Calculated properties

r2SCAN+rVV10 run on NO on an initially clean (110) surface of NiAl, molecular adsorption, coverage 1.08 nm⁻² finished: d_min(N_ads-Al_surf) = 1.93 Å, d_min(N_ads-Ni_surf) = 1.88 Å, d_min(O_ads-Al_surf) = 1.84 Å, maximum adsorption-induced N–O bond length change = 0.277 Å
r2SCAN+rVV10 run on SiMe2(NMe2)2 adsorbed on amorphous Al2O3 with 7.2 OH per nm², molecular adsorption, coverage 0.90 nm⁻² (remark: one small patch, and a learned potential made the glass; the surface is metastable, as it has a lower form) finished: d_min(N_ads-Al_surf) = 2.14 Å, d_min(H···N) for O-H···N hydrogen bonds donated by the surface = 1.72 Å, maximum adsorption-induced Si–N bond length change = 0.106 Å, maximum adsorption-induced C–N bond length change = 0.053 Å, maximum adsorption-induced Si–C bond length change = -0.026 Å